First-principles data

cation-codoped polar orthorhombic ZrO2 containing In (12.5% of cation sites) and Nb (12.5% of cation sites), fully relaxed, single Zr24In4Nb4O64 SQS
functional: r2SCAN+rVV10
remark: not checked against measurements
mean optical permittivity: 5.18

cubic As1 Ga1 (F-43m), recoil event initiated on the arsenic sublattice, single 14.3 eV recoil along [1 0.08 0.09] in a 144-atom cell at 0 K, 4-fold Ga coordination, launched 55° from the vector to a bonded neighbour, initial line of flight passing 1.5 Å from the Ga atom 4.5 Å ahead
functional: r2SCAN molecular dynamics
distance of the struck atom from its site (at 6.74 fs): 0.40 Å
distance of the struck atom from its site (at 8.66 fs): 0.52 Å
distance of the struck atom from its site (at 12.61 fs): 0.74 Å
distance of the struck atom from its site (at 18.97 fs): 1.07 Å
distance of the struck atom from its site (at 28.45 fs): 1.51 Å
distance of the struck atom from its site (at 41.79 fs): 2.07 Å

calcium-doped HfO2, monoclinic P21/c polymorph, 3.12% cation-site substitution, 1.56% of O sites vacant as compensation, +2% biaxial strain relative to the polar phase's (001) plane, lowest-energy orientation for this phase, one Hf31CaO63 SQS cell
functional: DFT (PBEsol)
remark: not checked against measurements
mean static permittivity (at fixed strain): 18.0
static permittivity normal to the film (at fixed strain, with its long axis in the film's plane and its twofold axis in the film's plane): 20.3
mean optical permittivity: 4.87
lowest principal static permittivity (at fixed strain): 15.2
middle principal static permittivity (at fixed strain): 18.3
highest principal static permittivity (at fixed strain): 20.4

tetragonal Hf1 O2 (P4_2/nmc), O-site C (C_{O})
functional: DD-RSH-CAM
highest stable charge: 6 e
lowest stable charge: -2 e

dried amorphous SiO2, with strained, exposed Si and 1.4 free OH per nm², C atom (in C4F6; bonded to 2 C and F) of reacted hexafluorobutadiene (inserted into a surface Si-O bond), coverage 0.69 per nm²
functional: r2SCAN+rVV10
remark: one small patch, and a learned potential made the glass; the surface is metastable, as it has a lower form; other products may be lower
shortest bond length C-C: 1.33 Å
longest bond length C-C: 1.49 Å
bond length C-F: 1.35 Å
height above the adsorbate-free surface's top heavy atom: 1.4 Å

diamond cubic Si (Fd-3m), B on Si's site next to Pt on Si's site, charge 0, spin 1/2, about C3v symmetry, nucleus: Si with 4 Si at 2.36 to 2.37 Å, 5.77 Å from the atom with the most spin, mean of 3 alike
functional: r2SCAN on HSE06 geometries
remark: the isotropic part lacks core polarization
isotropic ²⁹Si hyperfine coupling a: -6.60 MHz
axial ²⁹Si hyperfine coupling b (A∥ = a + 2b): -1.39 MHz

amorphous InGaZnO4 (cooled at 3 K/ps), O atom (bonded to 1 In, 1 Ga and 2 Zn; 3.79 Å from the defect) at an O vacancy (charge +2; the missing O was bonded to 1 In, 1 Ga and 2 Zn; nearest metals Zn at 2.1 Å, Zn at 2.3 Å, In at 2.5 Å, Zn at 3.0 Å and Ga at 3.1 Å)
functional: DFT (r2SCAN)
remark: such values missed their lab check; a learned potential made the glass; includes a lasting rearrangement of the glass
quadrupole coupling C_Q of ¹⁷O: 3.42 MHz
field-gradient asymmetry η: 0.14

amorphous 5:1:6 indium-gallium-zinc oxide, O atom (bonded to 2 In and 2 Zn at 1.98 to 2.27 Å), quenched sample no. 4, free of defects
functional: r2SCAN with semicore states
remark: such values missed their lab check; a learned potential made the glass
quadrupole coupling C_Q of ¹⁷O: 2.47 MHz

beta-Si3N4, interstitial Li atom (Li_{i}), defect charge +1, concentration 1e20 cm⁻³, carrier-phonon scattering not included
functional: r2SCAN + T-matrix and Boltzmann transport
remark: this method missed its lab check on dopants that give free carriers; the defect's scattering is probably a little low; this method makes the pure crystal's conductivity far too high; rough, as an atom is too loosely held to be harmonic
mean phonon-defect scattering rate (2 THz): 0.12 ns⁻¹
mean phonon-defect scattering rate (3 THz): 26 ns⁻¹
mean phonon-defect scattering rate (4 THz): 2.7 ns⁻¹
mean phonon-defect scattering rate (6 THz): 5.6 ns⁻¹
mean phonon-defect scattering rate (8 THz): 54 ns⁻¹
mean phonon-defect scattering rate (12 THz): 9.3 ns⁻¹

Ru (P63/mmc), Mo on Ru's site
functional: DFT (r2SCAN)
remark: not checked against measurements
solution energy (against bulk Mo): -0.24 eV

amorphous In-Ga-Zn oxide (In:Ga:Zn = 3:1:2), Ga atom (bonded to 4 O at 1.82 to 1.88 Å), defect-free, quenched sample 4
functional: DFT (r2SCAN)
remark: such values missed their lab check; a learned potential made the glass
quadrupole coupling C_Q of ⁷¹Ga: -13.4 MHz
field-gradient asymmetry η: 0.24

gas-phase dissociation GaMe2(NC4H8)⁺ → GaMe2 + NC4H8⁺ (rearranged), ligand: pyrrolidino
functional: ωB97M-V//ωB97X-D3(BJ)
remark: not checked against measurements
dissociation energy at 0 K: 1.39 eV

dissociation of ZrCl3(NCO) into ZrCl2(NCO) and Cl in the gas phase
functional: ωB97M-V//ωB97X-D3(BJ)
remark: not checked against measurements
bond dissociation energy at 0 K: 4.91 eV

a-HfO2/a-In2O3 stack, In atom (bonded to 4 O at 2.00 to 2.09 Å; 3.4 Å into the amorphous In2O3 from the interface) in a stack
functional: hybrid DFT (HSE06)
remark: one small model of the interface
intrinsic-atomic-orbital (IAO) charge of In (ground state): 1.20 e

bare W(110) slab, C atom (bonded to 2 H, C and Ru, and to 2 W of the surface) of intact adsorbed (2,4-dimethylpentadienyl)(ethylcyclopentadienyl)ruthenium, adsorbed at an areal density of 0.88/nm²
functional: r2SCAN ΔSCF on r2SCAN+rVV10 geometries
remark: its lab check passed, but had no case like this; partly dissociated, with a bond stretched by over 18%
core-level C 1s binding energy (from the Fermi level, calibrated to one measured line): 284.63 eV

sublimation 1/2 Al2(C5H9O2)2(Et)4(s) → AlC9H19O2(g) (C5H9O2 has SMILES [O-]CC1CCCO1), molecular crystal, space group P21/c, Z = 4 in the primitive cell
functional: PBE0-D4//rev-vdW-DF2
remark: the same calculation in rev-vdW-DF2 missed its lab check on differences between like compounds
static sublimation energy (no vibrations): 144.4 kJ/mol
sublimation enthalpy at 298 K (estimated as the static energy minus 2RT): 139.4 kJ/mol

amorphous In-Ga-Zn oxide (In:Ga:Zn = 2:1:1), O atom (neighbours Zn at 1.95 Å (which has 4 O), In at 2.03 Å (6 O), In at 2.06 Å (5 O); 2.58 Å from the defect) at interstitial H (charge -1; as H on metal; nearest metals Ga at 1.6 Å, In at 2.1 Å, Ga at 2.9 Å, Ga at 3.3 Å and Ga at 3.7 Å)
functional: HSE06 ΔSCF on r2SCAN geometries
remark: not checked against measurements; a learned potential made the glass; usually not the lowest form at this charge; includes a lasting rearrangement of the glass; without the cell's charged background, about 0.2 eV higher per unit of positive charge
core-level O 1s binding-energy shift (relative to its element's mean in the defect-free film): -0.55 eV

BAs (F-43m), slip by 1/2[1-10] on (111), in the shuffle set, with 10×10²⁰ free electrons per cm³
functional: HSE06 on r2SCAN geometries
remark: not checked against measurements
unstable stacking fault energy (relaxed only along the normal): 2793 mJ/m²

aqueous-phase reaction between HF and SiH2(OH)(SiH3) forming SiH2F(OH) and SiH4, 1 M undissociated species in pure water, implicit solvent only
functional: DLPNO-CCSD(T)/CBS//B3LYP-D4 plus ωB97M-V/SMD solvation
remark: checked against only a few measurements; the continuum hydrates HF too weakly
Gibbs energy of reaction at 25 °C: -148.4 kJ/mol

monoclinic (P21/c) ZrO2 with Tm on 12.5% of the cation sites and compensating vacancies on 3.12% of the O sites, stress-free, one quasi-random Zr28Tm4O62 cell
functional: DFT (r2SCAN)
remark: not checked against measurements
shortest edge of the pseudocubic cell: 5.212 Å
middle edge of the pseudocubic cell: 5.223 Å
longest edge of the pseudocubic cell: 5.373 Å

bare RuAl(110), C atom (in CF; bonded to F, and to 2 Ru of the surface) of reacted CF2 (split into CF (on Ru) and F (on Al)), coverage 1.00 per nm²
functional: PBEsol ΔSCF on r2SCAN+rVV10 geometries
remark: not checked against measurements; other products may be lower
core-level C 1s binding-energy shift (relative to C bonded to 2 F in gaseous CF2, after adding the adsorbate-free surface's work function): -7.66 eV

AlN in the wurtzite structure, at zero stress
functional: HSE06 on r2SCAN+rVV10 geometries
remark: this method missed its lab check
calculated band gap: 5.6 eV

aqueous cleavage of the Si-H bond of Si(SiH3)(CH3)(OH)-H (a cluster model of silicon with carbon) by F⁻, explicit solvation by 3 further H2O, 1 mol dm⁻³ etchant, associative mechanism as an alternative to the lowest route found
functional: ωB97M-V/C-PCM//B3LYP-D4
remark: this method missed its lab check
Gibbs energy barrier at 25 °C (largest rise from the reactants or any minimum reached first): 77.9 kJ/mol

single Re adatom on the Re(0001) surface
functional: RPBE
remark: the same calculation in r2SCAN+rVV10 missed its lab check on metal adatoms
adsorption energy from the free atom (negative if bound): -5.502 eV

β-Ga2O3 (C2/m), C on O's site next to Ti on Ga's site, in its lowest form at each charge
functional: DFT (r2SCAN)
remark: not checked against measurements
lowest principal value of the elastic dipole (positive if it expands the crystal) (charge -1, Fermi level at the valence band top): 9.2 eV
middle principal value of the elastic dipole (positive if it expands the crystal) (charge -1, Fermi level at the valence band top): 11.1 eV
highest principal value of the elastic dipole (positive if it expands the crystal) (charge -1, Fermi level at the valence band top): 12.3 eV

cubic C (Fd-3m), tensile axis ∥ [221], all other σij = 0
functional: HSE06 on r2SCAN geometries
remark: on a coarse k-mesh that may miss the band edges
band gap (at r2SCAN's highest stress): 1.78 eV

formation of PtH(CH2CHCH2)2(NH2) from Pt(CH2CHCH2)2 and NH3 by gas-phase oxidative addition
functional: ωB97X-D3(BJ)
activation entropy at 298 K and 1 bar (from separated reactants, singlet path): -129.3 J/(mol K)
zero-point contribution to the activation enthalpy (from separated reactants, singlet path): -5.0 kJ/mol

an isolated pair of neutral Cl and Cd atoms, lowest electronic state found
functional: scalar-relativistic r2SCAN
highest occupied orbital energy (2.2 Å apart): -5.74 eV

polar Pca2₁ phase of ZrO2 with 6.25 cat.% Ti, (111) layer biaxially strained by +3%, one Zr30Ti2O64 quasirandom cell, no configurational averaging
functional: r2SCAN+rVV10
remark: the polar phase is strongly distorted
mean Born effective charge of Ti: 5.36 e
mean Born effective charge of Zr: 5.40 e
mean Born effective charge of O: -2.70 e

NO adlayer on the Si-terminated CoSi2(111) surface, simulation cell of 1.12 nm² in the surface plane
functional: rev-vdW-DF2
remark: not checked against measurements
mean adsorption energy per adsorbate (negative if bound) (0.9 per nm²): -1.74 eV

Si0.5Ge0.5(100)-(2×1) with one H per dimer atom, after adsorption of 3.3 HCl per nm², reaction HCl(g) → HCl(surface, split or whole), lateral cell area of 1.23 nm²
functional: r2SCAN+rVV10
remark: this method missed its lab check on metals; a rebuilt layer, which a real surface needn't reach; one random arrangement of the alloy
mean reaction energy (from zero up to this coverage): -0.86 eV
mean reaction energy (from 2.4 per nm² up to this coverage): -0.77 eV

the reaction MoOF* → MoO* + F* on Mo(321)
functional: rev-vdW-DF2
remark: this method missed its lab check
activation barrier from the adsorbed reactant: 0.45 eV